- BiNiRhSbSr [P4/nmm], (1,1) superlattice: r2SCAN energy of formation -0.6 eV per atom
- GeSe4Sn [I-4], (3,3) superlattice: MACE-MPA-0+D3(BJ) (machine-learned potential) energy of formation -0.3 eV per atom
- Ba2Mg4Au2ZnCd [P4mm], 2 + 2 superlattice: PBEsol energy of formation -0.4 eV per atom
- Co2Fe3Mn3 [Pmm2], (1,1) superlattice: PET-OMat-S (machine-learned potential) energy of formation 0.0 eV per atom
- Li2MnCl4 [Cmmm]: PBEsol energy of formation -1.5 eV per atom
- ScAuCd [P4/mmm]: OFR2 energy of formation -0.5 eV per atom
- Fe6AlGa [Pmmn], 2 + 2 superlattice: HSE06 (remark: doubtful: it includes the strain energy of another functional's geometry) energy of formation 0.0 eV per atom
- HfInZr6 [P-6m2]: r2SCAN energy of formation -0.1 eV per atom
- HfInNZr [P2/m], (1,1) superlattice: MS0 (remark: doubtful: it includes the strain energy of another functional's geometry) energy of formation -1.1 eV per atom
- Al2As2InN [P3m1]: PBEsol energy of formation -0.3 eV per atom
- BPdPt [Pmn2_1], (1,1) superlattice: MS2 (remark: doubtful: it includes the strain energy of another functional's geometry) energy of formation -0.2 eV per atom
- IrMg2RuZn2 [Amm2], (1,1) superlattice: PET-OMat-S (machine-learned potential) energy of formation -0.2 eV per atom
- CoLa2RhSr2 [Amm2], (1,1) superlattice: BEEF-vdW energy of formation -0.2 eV per atom
- Zr3Sn [P63/mmc]: r2SCAN energy of formation -0.4 eV per atom
- Pb3Se4Sn [C2/m]: LAK (remark: doubtful: it includes the strain energy of another functional's geometry) energy of formation -0.6 eV per atom
- rutile O2Ru: SCAN energy of formation -1.2 eV per atom [experiment: formation enthalpy = -72.8 kcal/mol (298 K)]